DFT-HSE06 run on O vacancy with added S near the amorphous SiO2/amorphous InGaZnO4 interface (model 2), 0.4 Å into the amorphous SiO2 from interface 1 (remark: one site in one model; this method missed its lab check) finished: isotropic S-33 hyperfine coupling of the atom with the most spin (charge state +3) = 16.8 MHz
DFT-HSE06 run on single oxygen vacancy with an added SH unit near the amorphous Al2O3/amorphous InGaZnO4 heterointerface, 0.2 Å into the amorphous InGaZnO4 from interface 1 (remark: one site in one model; the passivant doesn't stay bonded at the defect; this method missed its lab check) finished: isotropic S-33 hyperfine coupling of the atom with the most spin (charge state +4) = 20.0 MHz